Simulation summary

Sn2TaSe6 (C2/m) was studied in r2SCAN+rVV10, where its colour parameter L* equals 65, its a* equals 5, its b* coordinate in CIELAB colour space equals 3 and its C* (CIELAB color) equals 6.
monoclinic ordered TiGe0.75Si0.25 (P2_1/m) was studied in r2SCAN, where its C44 equals 134 GPa, its C55 equals 79.9 GPa, its C66 equals 69.4 GPa, its C15 equals 2.6 GPa, its C25 equals 0.9 GPa and its C35 equals 2.1 GPa.
monoclinic Na3Sr2TaO6 (C2/m) was studied in HSE06, where its calculated bandgap energy equals 5.31 eV.
ZrPdIn5 (P4/mmm) was studied in r2SCAN, where its mean atoms-in-molecules (AIM) charge on Zr equals 1.19 e, its mean atoms-in-molecules (AIM) charge on Pd equals -0.83 e and its mean atoms-in-molecules (AIM) charge on In equals -0.07 e.
Within r2SCAN+U+rVV10, TlVSbI6 (P312) is found to have a Vzz(Sb) of 1.13 ×10²¹ V/m², an asymmetry parameter of the electric field gradient at Sb of 0.14, an abs(CQ) for Sb of 14.8 MHz, a highest Sb NQR frequency of 4.44 MHz, a Vzz(I) of -33.4 ×10²¹ V/m² and an asymmetry parameter of the electric field gradient at I of 0.88.
monoclinic Na3AcPu2S6 (C2/m) was studied in r2SCAN, where its Pu spin moment magnitude (with SOC) equals 4.56 Bohr magnetons.
monoclinic As2Te5 (C2/m) was studied in r2SCAN+rVV10, where its real part of the dielectric constant at a wavelength of 633 nm equals 13 and its imaginary dielectric function ε2(633 nm) equals 24.
Ba3Zn3Ga2 (Cmcm) was studied in r2SCAN, where its interband contribution to ε2 at 3 eV equals 12 and its interband contribution to ε2 at 5 eV equals 4.7.
Within r2SCAN+rVV10 shifted to the HSE06 gap, monoclinic InTcI6 (C2/m) is found to have a principal refractive index at 589 nm (axis inclined 35° to c) of 2.71, a RI at 589 nm (along b) of 2.66 and an index of refraction at 589 nm along a principal axis tilted 30° from a of 2.75.
Within r2SCAN+rVV10, triclinic Nd(NH2SO3)3·2H2O (P-1) is found to have a Nd 5d electron count per atom (filled states) of 1.1, a centre of gravity of the occupied Nd 5d states with respect to the top of the valence band of -4.13 eV, a N 2p electron count per atom (filled states) of 4.2, a centre of gravity of the occupied N 2p states with respect to the top of the valence band of -4.14 eV, a H 1s electron count per atom (filled states) of 0.4 and a centre of gravity of the occupied H 1s states with respect to the top of the valence band of -6.51 eV.
triclinic C15H15NO2 (P-1) was studied in r2SCAN+rVV10 shifted to the HSE06 gap, where its index of refraction at 589 nm along a principal axis tilted 30° from a equals 1.62, its principal refractive index at 589 nm (axis inclined 53° to c) equals 2.13 and its refractive index at 589 nm in a direction 40° from the b axis equals 2.77.
Within r2SCAN, tetragonal Ba2RhO3F (P4/nmm) is found to have a bulk modulus B of 93.5 GPa.
Within r2SCAN+U+rVV10, triclinic MnH10C8O12 (P-1) is found to have a bulk-to-shear modulus ratio of 1.95, a longitudinal speed of sound of 5.15 km/s, a transverse speed of sound of 2.84 km/s, an average sound velocity of 3.17 km/s, a TD of 450 K and a κL,min of 1.4 W/(m K).
Within r2SCAN shifted to the HSE06 gap, trigonal AcGaWO6 (P312) is found to have a threshold energy for direct absorption of 1 per micrometer of 4.49 eV, a calculated absorption edge offset above Eg of 0.36 eV, a threshold energy for direct absorption of 10 per micrometer of 5.06 eV, a linear absorption coefficient (direct transitions, 589 nm) of 0.00 per μm and an ideal solar conversion efficiency of a 0.5 micron thick PV cell without phonon-assisted absorption of 0.0 %.
Within r2SCAN with spin–orbit coupling, trigonal SrPtUO6 (P-31c) is found to have a SOC-induced valence-band spin splitting of 0.00 meV, a k-linear spin-splitting coefficient of the valence band of 0.00 eV Å, an energy separation of the spin-split conduction bands of 0.00 meV and a linear spin-splitting coefficient of the conduction band of 0.00 eV Å.
hexagonal Mg4Ir2AlSi (P-6m2) was studied in r2SCAN, where its C11 equals 219 GPa, its C12 equals 111 GPa, its C13 equals 59.0 GPa, its C33 equals 130 GPa and its C44 equals 66.8 GPa.